| Compound | Symmetry | System | Method | Remark | Result |
|---|---|---|---|---|---|
| AgPO<sub>3</sub> | Fd-3m, No. 227 | - | PBE | - | heat of formation -1.10 eV per atom |
| Ta<sub>4</sub>Ge<sub>3</sub>C | P-43m, No. 215 | - | LDA | - | density of states N(E) averaged over approximately E<sub>F</sub> ± 0.2 eV 0.565 states/eV per atom |
| Sc<sub>2</sub>InN<sub>3</sub> (scandium indium nitride) | P-3m1, No. 164 | under 1.5 GPa | PBEsol | - | theoretical minimum direct band gap 2.074 eV |
| ScB5N6 | P-62m | - | r2SCAN+D3(BJ) | - | volumetric mass density 2.677 g/cm3; average nearest-neighbor distance 1.504 Å; a-axis length 4.613 Å; c lattice constant 6.161 Å; average distance from the Sc site to its 3 nearest neighbors 1.951 Å |
| Fe4AsPCl2 | P4mm | +3% biaxial strain in the (001) plane | PBE+D3(BJ) | - | density of states N(E) averaged over approximately E<sub>F</sub> ± 0.4 eV 0.719 states/eV per atom; DOS spin polarization near E<sub>F</sub> -14.56 %; maximum local spin moment 2.339 μB; average in-plane stress (σ<sub>xx</sub> + σ<sub>yy</sub>)/2 (tensile > 0) 4.244 GPa |
| AgLiTa<sub>2</sub>O<sub>6</sub> (silver lithium tantalum oxide) | Cmmm, No. 65 | - | r²SCAN | - | electron band mass 0.44 mₑ |
| MoTeSe | R3m, No. 160 | biaxially strained by +3% in the (0001) plane | PBE+D3(BJ) | - | E(ε) − E(0) 20.32 meV/atom; average in-plane stress (σ<sub>xx</sub> + σ<sub>yy</sub>)/2 (tensile > 0) 4.952 GPa |
| Ta-Ru-Al compound Ta<sub>2</sub>Ru<sub>3</sub>Al<sub>3</sub> | Pmmm, No. 47 | in the unit cell of Ta<sub>2</sub>Ru<sub>3</sub>Co<sub>3</sub> | PBEsol | - | density of states N(E) averaged over approximately E<sub>F</sub> ± 0.2 eV 0.708 states/eV per atom |
| Tl<sub>4</sub>Ga<sub>4</sub>S<sub>3</sub>Se<sub>5</sub> | P3m1, No. 156 | - | PBE+D3(BJ) | - | volume per atom 26.3 Å^3/atom |
| Al<sub>2</sub>InGaS<sub>6</sub> (aluminum indium gallium sulfide) | R3, No. 146 | under 6 GPa | r2SCAN+rVV10 | - | theoretical minimum direct band gap 2.293 eV |
| antifluorite K<sub>2</sub>Te | - | applied [001]–[110] shear of +6.75% | WC | doubtful | directionally averaged hole effective mass (harmonic mean) 2.195 mₑ |
| In5P3As2 | Imm2 | - | r²SCAN | - | volume per atom 26.8 Å^3/atom |
| CdZn5O6 | Cm | - | PBE | - | theoretical bandgap 0.45 eV |
| rutile-type WO<sub>2</sub> | - | - | r²SCAN | - | density of states N(E) averaged over approximately E<sub>F</sub> ± 0.2 eV 0.254 states/eV per atom |
| Na<sub>2</sub>LiS<sub>3</sub> (sodium lithium sulfide) | Amm2, No. 38 | - | PBE | - | distance from sulfur to the furthest atom in its first coordination sphere 2.176 Å |
| Ta<sub>2</sub>MoC<sub>3</sub> (tantalum molybdenum carbide) | C2/m, No. 12 | - | r²SCAN | - | heat of formation -0.45 eV per atom |
| CrMnTe<sub>2</sub> (chromium manganese telluride) | P-3m1, No. 164 | - | LDA | doubtful: it includes the strain energy of another functional's geometry | relative energy E<sub>rel</sub> (reference: Pmma structure) -10.01 meV/atom |
| Fe2PtNi | Pmmm | -1.6% biaxial strain in the (010) plane | PBEsol | - | a-axis length 2.567 Å; lattice parameter b 3.679 Å; c lattice constant 5.065 Å; volumetric mass density 12.68 g/cm3; average nearest-neighbor distance 2.459 Å; shortest Pt–X distance (X in the first shell) 2.533 Å |
| tetragonal RuHfSr<sub>2</sub>O<sub>6</sub> | No. 123 | - | HSE06 | - | maximum local spin moment 0.606 μB |
| YSb<sub>3</sub>Te<sub>6</sub> | - | 2D form, in the unit cell of BiSb<sub>3</sub>Te<sub>6</sub> | PBEsol | doubtful | CBM depth below vacuum 4.53 eV |
| BiAlO<sub>3</sub> (bismuth aluminum oxide) | Cm, No. 8 | - | MACE-MPA-0 (machine-learned potential) | - | volume per atom 13.5 Å^3/atom |
| SrCu<sub>2</sub>O<sub>3</sub> (strontium copper oxide) | Cmmm, No. 65 | under 1.5 GPa | LDA | - | volume per atom 12.4 Å^3/atom |
| AgFeF<sub>4</sub> (silver iron fluoride) | Cmmm, No. 65 | uniaxial [100] strain of -1.5% | PBEsol | - | theoretical bandgap 0.33 eV |
| Mo5B2Si | I4/mcm | at 2.5 GPa | PBEsol | - | density of states N(E) averaged over approximately E<sub>F</sub> ± 0.4 eV 0.617 states/eV per atom |
| Sc<sub>3</sub>AlN<sub>4</sub> (scandium aluminum nitride) | P-43m, No. 215 | uniaxial [110] strain of +1.5% | B3LYP | - | theoretical minimum direct band gap 4.074 eV |
| BaSr<sub>2</sub>MgSn<sub>2</sub>O<sub>8</sub> | P-3m1, No. 164 | - | SevenNet-0+D3(BJ) (machine-learned potential) | without LO-TO splitting | highest-frequency Γ mode without LO–TO splitting 744 cm^-1 |
| ScPSe<sub>2</sub>Te<sub>2</sub> | P-6m2, No. 187 | - | PBE+D3(BJ) | - | volume per atom 23.6 Å^3/atom |
| NbMoTe<sub>3</sub> (niobium molybdenum telluride) | P2<sub>1</sub>/m, No. 11 | - | vdW-DF-cx | - | density of states N(E) averaged over approximately E<sub>F</sub> ± 0.2 eV 0.552 states/eV per atom |
| Ga<sub>2</sub>Al<sub>2</sub>PAs<sub>3</sub> | P-4m2, No. 115 | (001) in-plane biaxial strain of +1%, no out-of-plane cell relaxation | GW (G₀W₀@PBE) | - | theoretical minimum direct band gap 1.822 eV |
| AlGaN<sub>2</sub> (aluminum gallium nitride) | P3m1, No. 156 | - | PW91 | - | heat of formation -0.92 eV per atom |
| Sr2FeNbO6 | P4/mmm | +4.5% biaxial strain in the (110) plane | optB86b-vdW | - | net magnetic moment μ 0.39 μB/atom |
| Ag2CuO3 | C2/c | +3% uniaxial strain along [100] | LDA | - | density of states N(E) averaged over approximately E<sub>F</sub> ± 0.4 eV 0.502 states/eV per atom |